ordered Mo0.5W0.5O3 [P21/m], superlattice, 2/2 stacking | PET-OMAD-S (machine-learned potential) | mean atomic volume: 13.9 Å3/atom
thallium(I) oxide, two-dimensional crystal, bilayer, parallel stacking, Tl over Tl | DFT (PBEsol) | interlayer binding energy of the bilayer: 0.059 J m-2
ZrTiMo2N4 [Pmm2], 1 + 1 superlattice | PET-MAD-S 1.6 (machine-learned potential) | G_Hill: 159.1 GPa | modulus of elasticity (Hill average): 392.2 GPa
4H-zinc selenide | PBE0 | calculated E_gap: 2.98 eV; vs experiment: ZnSe (zincblende, F-43m): band gap 2.7 eV (298 K)
α-Ti [P63/mmc] | DFT-LDA | electronic density of states near the Fermi level (within about 0.4 eV): 1.319 states/eV per atom
tungsten disulfide, two-dimensional crystal, parallel-stacked bilayer, S on top of W | DFT (PBE) | calculated E_gap: 1.38 eV
CoO2, sheet | r²SCAN+D3(BJ) | ΔH_f: -0.95 eV/atom
infinite-layer CaFeO2 [P4/mmm] | r2SCAN meta-GGA | calculated E_gap: 0.00 eV